With PET-MAD-S 1.6 (machine-learned potential), we obtain for the (111) surface of Cu3Si (Pm-3m) (10.4 Å film) a surface energy of 1.2 J/m².
Calculations on silicon (Si) (P2_1/m) with HISS yield a computed band gap of 1.0 eV. Experimentally, Si (phase not stated) has a band gap of 1.1 eV (indirect, bulk).
With r²SCAN, we obtain for an ordered Cs0.5Rb0.5InO(010) slab (Cm) (film 5.3 angstroms in thickness) (remark: doubtful: the cells may differ in a second way, such as a distortion that only some of them made, so their differences needn't come from the stated change) a computed band gap of 0.8 eV.
With SevenNet-0 (machine-learned potential), we obtain for an O_N center in Zr3AlN2 (P6_3/mmc) (sublattice concentration 1/12) a substitution energy of -1.0 eV.
With BEEF-vdW, we obtain for SnGeTe3 (P-31m) a density of states within about 0.2 eV of the Fermi level of 0.455 states/eV per atom, a shear modulus (Hill average) of 8.00 GPa, a Young's modulus (Hill average) of 20.95 GPa, an elastic constant C11 of 45.70 GPa, an elastic constant C12 of 18.47 GPa and an elastic constant C13 of 10.30 GPa.
With r2SCAN+D3(BJ)-ATM, we obtain for KLuO2 (R-3m) a volume of 15 Å³ per atom.
With PET-OMat-S (machine-learned potential), we obtain for Nb2VW (Fm-3m) a shear modulus (Hill average) of 23.54 GPa, a Young's modulus (Hill average) of 67.83 GPa, an elastic constant C11 of 265.1 GPa, an elastic constant C12 of 155.0 GPa, an elastic constant C44 of 12.21 GPa and a Poisson's ratio (Hill average) of 0.441.
Calculations on a neutral Hf-on-Ta antisite in HfTa2Nb3N6 (P-6m2) (48-atom cell, from the pure elements) with GAM (remark: doubtful: it includes the strain energy of another functional's geometry) yield a formation energy of -1.1 eV.